Computed values

| Compound | Symmetry | System | Theory | Remark | Result |
|---|---|---|---|---|---|
| alpha-quartz silica | - | silicon vacancy next to phosphorus at the silicon position, charge 0, spin 1/2, about C1 symmetry, nucleus: Si with 4 O at 1.60 to 1.62 Å, 3.59 Å from the atom with the most spin | PBEsol on HSE06 geometries | - | N↑ − N↓ in the atom's Voronoi cell 0.000 electrons |
| gaseous GaMe2(OH2) | - | name: aquadimethylgallium | ωB97X-D3(BJ) | - | zero-point energy EZP 2.584 eV |
| monoclinic hafnium oxide | #14 | oxygen vacancy, charge -2, spin 1, on the O site with 4 Hf at a mean 2.20 Å, about C1 symmetry, nucleus: Hf with 7 O at 2.06 to 2.24 Å, 3.42 Å from the atom with the most spin | hybrid DFT (HSE06) | hardly checked against measurements for such a metal; the ground state is unsure; the orbital term is left out, and may be large; the isotropic part lacks core polarization | A_iso(¹⁷⁷Hf) 11.4 MHz; ¹⁷⁷Hf anisotropic hyperfine parameter b (A∥ = a + 2b) -0.42 MHz |
| the gas-phase dissociative ionization e⁻ + ZnMe(dmae) → ZnMe⁺ + dmae + 2 e⁻ | - | dmae: 2-dimethylaminoethoxo | PBE0-D3(BJ)//ωB97X-D3(BJ) | not checked against measurements | thermochemical threshold at 0 K 11.23 eV |
| bare Ru(0001) surface | - | C atom (bonded to H and 2 C, and to Ru of the surface; one of 4 alike) of intact adsorbed MgCp2, surface coverage 0.99 nm⁻² | RPBE ΔSCF on r²SCAN+rVV10 geometries | its lab check passed, but had no case like this; partly dissociated, with a bond stretched by over 18% | C 1s core-level binding energy (CLBE, Fermi-level reference, aligned to one measured peak) 284.05 eV |
| a stack of amorphous SiO2 on monolayer MoS2 | - | interface 1 | HSE06+D3(BJ) | one small model of the interface; this method missed its lab check | valence band offset (VBM of monolayer MoS2 less that of amorphous SiO2) 2.70 eV; conduction band offset (CBM of amorphous SiO2 less that of monolayer MoS2) 2.65 eV |
| octafluorocyclobutane adsorbed on W(110), with half a layer of O in threefold hollows (2×1) | - | molecular adsorbate, areal density 0.88 nm⁻² | r²SCAN+rVV10 | - | adsorption-induced deformation energy of the surface 0.00 eV; adsorbate preparation energy 0.01 eV; adsorbate-slab interaction energy, excluding deformation energies -0.49 eV; nonlocal dispersion contribution to the adsorption energy -0.35 eV |
| gaseous GaCl2(NH3) | - | name: amminedichlorogallium | binary-encounter-Bethe (BEB) theory on Hartree-Fock orbitals with an ωB97M-V threshold | not checked against measurements | peak value of the total electron ionisation cross-section Q_ion 12.3 Å²; electron impact energy at maximum σ_ion 71 eV |
| (011) twin grain boundary in MnP-type NiSi decorated with interstitial C atoms | - | 1.51 solutes per nm² of boundary | r²SCAN + Landauer transport | this method missed its lab check on pure metals' clean boundaries; may not be converged | solute-induced increase in specific grain boundary resistance -0.17 fΩ m²; RA product 1.66 fΩ m²; electron reflection coefficient R (mean) 48.4 %; G/A (Landauer) 0.2907 ×10¹⁵ S/m² |
| 3C-silicon carbide | #216 | carbon self-interstitial, ground-state structure at each charge state q | DD-r²SCAN | not checked against measurements | lowest principal value of the elastic dipole tensor for q = +2, EF = E_VBM (positive = expansive) 14.1 eV; median eigenvalue of Pij for q = +2 and EF = Ev (positive = lattice expansion) 14.1 eV; largest principal value of the elastic dipole tensor in charge state +2 with the Fermi level at the VBM (positive for lattice expansion) 20.9 eV |
| clean RuAl(110) | - | surface Ru atom (bonded to 6 Al and 4 Ru, and to N of the adsorbate; 0.1 Å above the adsorbate-free surface's top heavy atom; one of 2 alike) beside intact adsorbed N2H4, surface coverage 1.00 nm⁻² | r²SCAN on r²SCAN+rVV10 geometries | - | ground-state Bader charge of Ru -1.50 e; Bader charge of Ru with the core hole (hole charge included) -1.38 e |
| gas-phase dissociation ZnMe(SiCl3) → ZnMe + SiCl3 | - | - | ωB97M-V//ωB97X-D3(BJ) | not checked against measurements | bond cleavage energy at 0 K 3.16 eV |